Computed values

We ran DFT (r2SCAN) on Mg4Ag2Au3 (C2/m, #12) and found that its colour CIELAB (L*) is 88, its colour CIELAB (a*) is 2, its colour CIELAB (b*) is -2 and its colour CIELAB (C*) is 3.

We ran DFT (r2SCAN) on LiBa2AlGe2 (Ibam) and found that its colour CIELAB (L*) is 74, its colour CIELAB (a*) is 1, its colour CIELAB (b*) is -2 and its colour CIELAB (C*) is 2.

We ran DFT (r2SCAN) on Zn12InGa7 (R-3m) and found that its colour CIELAB (L*) is 95, its colour CIELAB (a*) is 0.00, its colour CIELAB (b*) is 0.00 and its colour CIELAB (C*) is 1.

When SrAuZnGa2 (I-4m2, #119) is calculated with DFT (r2SCAN), the colour CIELAB (L*) is 80, the colour CIELAB (a*) is -5, the colour CIELAB (b*) is 5 and the colour CIELAB (C*) is 7.

We ran DFT (r2SCAN) on LaNb2N3 (Immm, #71) and found that its colour CIELAB (L*) is 74, its colour CIELAB (a*) is 1, its colour CIELAB (b*) is 1 and its colour CIELAB (C*) is 2.

We ran DFT (r2SCAN) on SrMgIn (C2/m) and found that its colour CIELAB (L*) is 81, its colour CIELAB (a*) is 2, its colour CIELAB (b*) is 0.00 and its colour CIELAB (C*) is 2.

We ran DFT (r2SCAN) on LaPdSi3 (I4mm, #107) and found that its colour CIELAB (L*) is 79, its colour CIELAB (a*) is 0.00, its colour CIELAB (b*) is 1 and its colour CIELAB (C*) is 1.

When PaFeAsN (P4/nmm, #129) is calculated with DFT (r2SCAN), the colour CIELAB (L*) is 69, the colour CIELAB (a*) is 9, the colour CIELAB (b*) is 7 and the colour CIELAB (C*) is 11.